| crystal | space group | case | theory | remark | result |
|---|---|---|---|---|---|
| the reaction acac* → CH3C(O)CC(CH3)O* + H* on Ir(211) | - | acac: acetylacetonate | harmonic transition-state theory on optB88-vdW//rev-vdW-DF2 | the same calculation in rev-vdW-DF2 missed its lab check on barriers | log10(k_1/s⁻¹), forward step, T = 200 °C 8.1; log10(k_1/s⁻¹), forward step, T = 300 °C 9.1; log10(k_1/s⁻¹), forward step, T = 400 °C 9.7; base-10 logarithm of the per-site reverse rate constant in s⁻¹ at 300 °C and unit coverages 4.9 |
| the gas-phase dissociation SiMeEt⁺ → SiEt⁺ + CH3 | - | - | ωB97M-V//ωB97X-D3(BJ) | not checked against measurements | dissociation energy at 0 K 2.17 eV |
| gas-phase dissociative electron attachment e⁻ + Ni(CO)3(PMe3) → Ni(CO)2(PMe3)⁻ + CO | - | - | PBE0-D3(BJ)//ωB97X-D3(BJ) | not checked against measurements; the double hybrid and the other functionals disagree | thermodynamic threshold energy at 0 K 0.84 eV |
| hexagonal titanium boride (TiB2) | P6/mmm | silicon atom occupying a boron lattice site (Si_{B}) | PBEsol on r2SCAN geometries | not checked against measurements; may not be converged with the cell's size | dissolution energy of Si with elemental bulk Si and B as reference states 3.01 eV |
| SiFI2 on Ru/Si-terminated RuSi(110) (CsCl prototype) | - | - | rev-vdW-DF2 | this method missed its lab check | ΔE_f [HF(g)/SiH4(g)/HI(g)/H2(g) reference] -4.75 eV |
| bare molybdenum(110) | - | reaction HfCl4 → HfCl3* + Cl* at a full inhibitor layer of bis(dimethylamino)dimethylsilane (bound by SiMe2(NMe2)2 → SiC6H17N2* + ½ H2; 2.0 per nm²), in-plane cell area 1.54 nm² | optB88-vdW//r2SCAN+rVV10 | not checked against measurements; the inhibitors move aside, over an unknown barrier | reaction energy before product desorption, relative to the separated reactants -1.87 eV |
| a-CaMgSi2O6 | - | reaction Mg-O + H2O → Mg-OH + H-O of one molecule with one Mg-O bond, at one 1.97 Å bond picked as typical, with the attacked Mg bonded to 6 O, and the leaving O to 1 Si, 1 Mg and 1 Ca at angles of 101° and 129° to the bond | r2SCAN+rVV10 | this method missed its lab check on reaction energies; a learned potential made the glass; other bonds change too; the search is unsure in glasses with a metal; the attacked bond doesn't fully break | Gibbs free energy of reaction at 25 °C with each gas at 1 bar 0.74 eV; Gibbs free energy of reaction at 400 °C with each gas at 1 bar 1.38 eV; Gibbs free energy of reaction at 900 °C with each gas at 1 bar 2.20 eV |
| cleavage of the Zr–O bond by H2O2 (O–O bond retained) in water for the ZrF3-OZr(OH)3 cluster model of ZrO2 | - | pathway with the entering group first bound to the metal, at 1 M etchant with 3 more explicit waters | ωB97M-V/SMD//B3LYP-D4 | this method missed its lab check; includes the metal's uptake of water; the metal may hold too few waters; forms with a further bridge, which can be much lower, were left out | G(TS4) − G(separated reactants) at 25 °C (TS4 involving 2 H transfers) -57.5 kJ mol⁻¹; Gibbs energy of the fourth intermediate relative to the separated reactants (with the bond whole and a new group other than water on the metal, 25 °C) -62.9 kJ/mol; Gibbs free energy at 25 °C of the fifth transition structure (breaking Zr–O bond) referenced to the infinitely separated reactants -56.0 kJ mol⁻¹; relative Gibbs energy of the post-reaction complex (25 °C, separated reactants as zero) -92.9 kJ mol⁻¹ |
| amorphous HfO2 with 6.7 OH/nm² | - | reaction [C4H9O3P]H* + Hf(NEtMe)4 → [C4H9O3P]Hf(NEtMe)3* + HNEtMe (Hf(NEtMe)4 = tetrakis(ethylmethylamido)hafnium) at a full inhibitor layer of butylphosphonic acid (bound by BuPO3H2 + OH* → PC4H10O3* + H2O; 3.3 per nm²), less one molecule per cell,, in-plane cell area 1.19 nm² | r2SCAN+rVV10 | not checked against measurements; one patch of a glass that a learned potential made; other bonds change too | reaction energy before product desorption, relative to the separated reactants -1.15 eV |
| In-Zn-O in the amorphous phase (In:Zn at. ratio 1:2) | - | O atom (bonded to 1 In and 4 Zn; to 2 In and 3 Zn without the defect; 2.77 Å from the defect) at interstitial H (charge -1; as H on metal; nearest metals In at 1.9 Å, In at 1.9 Å, In at 3.1 Å, Zn at 3.1 Å and Zn at 3.2 Å) | DFT (r2SCAN) | not checked against measurements; a learned potential made the glass; usually not the lowest form at this charge; without the cell's charged background, about 0.2 eV higher per unit of positive charge; with the core hole its sign may differ | initial-state O 1s core-level shift (CLS) from the mean O binding energy in the defect-free film 0.25 eV; change in the atom's initial-state O 1s binding energy on introducing the defect -0.39 eV |
| Cl_Ni in NiAl(100) (Al-terminated, site depth 1.4 Å) | - | - | RPBE on rescaled rev-vdW-DF2 geometries | the same calculation in rev-vdW-DF2 missed its lab check on pure metals; the clean slab may be magnetic; metastable, as the impurity lies over 1 eV lower away from the site | substitutional defect formation energy E_f (Cl source: gaseous HCl − ½ H2, Ni sink: ferromagnetic solid Ni) 4.14 eV |
| amorphous Si3N4 with 4.3 NH2 and 4.3 NH per 100 Å² of surface | - | reaction NH2* + PhCOOH → C7H5O2* + NH3 (PhCOOH = benzoic acid), supercell area 1.16 nm², p_gas = 10 Pa | transition-state theory on HSE06-D3(BJ)//r2SCAN+rVV10 | not checked against measurements; its edge-sharing tetrahedra may be unusually reactive; one patch of a glass that a learned potential made; the slab has a lower form | E_A (Arrhenius) for volatile product desorption at 250 °C 0.21 eV; base-10 logarithm of the product desorption rate constant in s⁻¹ at 250 °C 12.9 |
| amorphous SiO2 with 4.1 OH/nm² | - | reaction O-[C3H9Si]* + AlCl3 → O-AlCl2* + [C3H9Si]Cl at a full inhibitor layer of (dimethylamino)trimethylsilane (bound by SiMe3(NMe2) + H* → SiC3H9* + C2H7N; 2.8 per nm²), less one molecule per cell,, supercell area 1.45 nm², p_gas = 10 Pa | transition-state theory on ωB97M-V//r2SCAN+rVV10 | not checked against measurements; one patch of a glass that a learned potential made; the slab has a lower form; with estimated vibrations | log10 of the forward rate constant from the adsorbed state (s⁻¹) at 250 °C -1.2 |
| aqueous-phase H3PO4 attack cleaving the B–O linkage of a B(OH)2-OSi(OH)3 cluster representing borosilicate glass | - | 1 M etchant, 3 more waters treated explicitly, associative channel | ωB97M-V/C-PCM//B3LYP-D4 | this method missed its lab check; the change with temperature is unreliable | log10 k (Eyring, per bond, k in s⁻¹, 80 °C, 1 M etchant) 4.1; log10 k (Eyring, per bond, k in s⁻¹, 160 °C, 1 M etchant) 3.7 |
| bare W(110) | - | reaction [C5H4N]* + Mo(NtBu)2(NMe2)2 → NMe2* + [C5H4N]Mo(NtBu)2(NMe2)* (Mo(NtBu)2(NMe2)2 = bis(tert-butylimido)bis(dimethylamido)molybdenum) at a full inhibitor layer of pyridine (bound by pyridine → C5H4N* + ½ H2; 4.7 per nm²), less one molecule per cell,, 1.48 nm² cell, gas at 10 Pa | transition-state theory on r2SCAN+rVV10 | not checked against measurements; the product can fall back, so it assumes a further step that takes 1 s; with estimated vibrations | log10 of net reaction events per site per second at 150 °C, disregarding competing reactions -23.8; log10 of net reaction events per site per second at 250 °C, disregarding competing reactions -23.0; log10 of net reaction events per site per second at 350 °C, disregarding competing reactions -22.4 |
| surface step CH3OH* + O* → CH3O* + OH* on the (10-15) face of ruthenium | - | - | harmonic transition-state theory on rev-vdW-DF2 | this method missed its lab check on barriers; the barrier may be too low, as DFT didn't follow the whole path | base-10 logarithm of the per-site forward rate constant in s⁻¹ at 200 °C and unit coverages 8.5; base-10 logarithm of the per-site forward rate constant in s⁻¹ at 300 °C and unit coverages 9.1; base-10 logarithm of the per-site forward rate constant in s⁻¹ at 400 °C and unit coverages 9.5; base-10 logarithm of the per-site reverse rate constant in s⁻¹ at 300 °C and unit coverages 5.2 |
| F atom transfer from adsorbed SiCl2F2 to the Si-terminated TaSi2(10-12) surface, leaving SiCl2F* | - | - | RPBE//rev-vdW-DF2 | the saddle is mainly another motion than the bond's breaking; the reactant is unbound in this method, so this means little | energy barrier for the surface reaction from the adsorbed initial state 0.88 eV |
| gas-phase dissociation (SiMe2OMe)2O⁻ (in loosely held pieces) → CH3OSi(CH3)2OSi(CH3)2OCH2⁻ (rearranged) + H | - | parent molecule: 1,3-dimethoxytetramethyldisiloxane | ωB97M-V//ωB97X-D3(BJ) | not checked against measurements; the ion is at best metastable | dissociation energy at 0 K 2.12 eV |
| cleavage of the Ge–Si bond by aqueous HF2⁻ in the Ge(SiH3)2(OH)-SiH3 cluster model of SiGe | - | microsolvated by 3 additional H2O, c(etchant) = 1 mol/L, direct path without an adduct | LC-ωPBE-D3(BJ)/SMD//B3LYP-D4 | this method missed its lab check | free energy of the pre-reaction complex with respect to the isolated reactants at 25 °C 22.6 kJ mol⁻¹; relative Gibbs energy of the post-reaction complex (25 °C, separated reactants as zero) 9.7 kJ mol⁻¹ |
| 3C-SiC | F-43m | pair made of an oxygen atom occupying a carbon lattice site and the carbon vacancy (O_{C}–V_{C}), 3C phase, +1 charge state, spin-1/2 state, near-Cs symmetry | DD-PBE0 on HSE06 geometries | - | summed spin population Σρ(C) 0.36 electrons; summed spin population Σρ(O) 0.00 electrons; summed spin population Σρ(Si) 0.64 electrons |
| Pt5GaP | P4/mmm | r2SCAN structure | HSE06 + Boltzmann transport with a constant mean free path | not checked against measurements; the lattice has imaginary phonons at 295 K in one or more functionals | transverse orbital magnetoresistance Δρ/ρ at Bλ = 100 T nm (averaged over three axes) 1.3 %; transverse orbital magnetoresistance Δρ/ρ at Bλ = 1000 T nm (averaged over three axes) 45 %; orbital Δρ/ρ (B ∥ I, three-axis average, Bℓ = 100 T nm) 0.34 %; orbital Δρ/ρ (B ∥ I, three-axis average, Bℓ = 1000 T nm) 8.8 % |
| monoclinic (P21/c) Hf0.5Zr0.5O2 with Gd on 6.25% and Ce on 3.12% of cation sites and compensating vacancies on 1.56% of O sites | - | no applied stress, one SQS realization with cell contents Zr15Hf14Gd2CeO63 | hybrid DFT (HSE06) | not checked against measurements | one third of the trace of the optical dielectric tensor 4.36 |
| amorphous InGaZnO4 generated with a cooling rate of 3 K/ps | - | nearest metal to an H on metal at an O vacancy holding one H (charge -1; with two electrons trapped on metals) | DFT (r2SCAN) | such values missed their lab check, which had only other elements; a learned potential made the glass; most sites may ionize in a larger cell; most sites are probably less stable than at charge +1 | mean abs(C_Q) of ¹¹⁵In over 5 sites where the atom is In 266 MHz; smallest absolute ¹¹⁵In quadrupole coupling constant C_Q among 5 sites where the atom is In 169 MHz; ¹¹⁵In C_Q magnitude (max. of 5 In sites) 326 MHz; SD (1σ) of abs(C_Q) for ¹¹⁵In over 5 In sites 64 MHz |
| WF6 + SiH(OSiH3)3 → WHF5 + SiF(OSiH3)3 transition state (gas phase) | - | singlet path; second reactant: a molecular model of a hydride; surface modeled: silica | ωB97X-D3(BJ) | - | imaginary frequency magnitude 46 cm-1; length of the extra tungsten-silicon bond connecting the two reaction partners 3.03 angstrom; bond order (Mayer) of the additional W···Si bonding interaction between the reactants 0.18; Σq_Hirshfeld (atoms of reactant 1) -0.03 e |